DFT results

With r2SCAN+rVV10, we obtain for In_2 cluster on the clean NiAl(110) surface (lowest-lying isomer found, unreacted with the support) (remark: this method missed its lab check) a per-atom dissociation energy of the supported cluster into isolated adatoms of 0.06 eV, an energy to remove one atom from the cluster as an isolated adatom of 0.12 eV and a binding energy per atom relative to free atoms (positive = bound) of 2.91 eV.
With r2SCAN+rVV10, we obtain for 2-atom Zn nucleus on a substrate-free MoS2 monolayer with one S vacancy for every 16 top S sites (lowest-lying isomer found, unreacted with the support) (remark: this method missed its lab check; each separated part has a vacancy of its own; the flat form isn't level) a per-atom dissociation energy of the supported cluster into isolated adatoms of -0.01 eV and an energy to remove one atom from the cluster as an isolated adatom of -0.02 eV.
Calculations on a 4-atom Sb cluster on hydroxylated monoclinic HfO2(-111), with 2.3 terminal OH and 2.3 bridging OH per nm² (lowest form found, unreacted with the surface) with HSE06+D3(BJ)//r2SCAN+rVV10 (remark: the same calculation in r2SCAN+rVV10 missed its lab check) yield a per-atom dissociation energy of the supported cluster into isolated adatoms of 1.53 eV, a binding energy per atom relative to free atoms (positive = bound) of 2.59 eV and an energy cost of dividing into two surface-bound clusters with 2 and 2 atoms of 1.83 eV.
Calculations on a supported Bi_4 cluster on θ-TaN(0001) terminated by a complete NH layer at the next N positions (lowest-lying isomer found, unreacted with the support) with GGA-PBEsol (remark: the same calculation in r2SCAN+rVV10 missed its lab check; the intact adatom is only metastable; an idealized termination) yield a per-atom dissociation energy of the supported cluster into isolated adatoms of 1.68 eV and an energy to remove one atom from the cluster as an isolated adatom of 3.00 eV.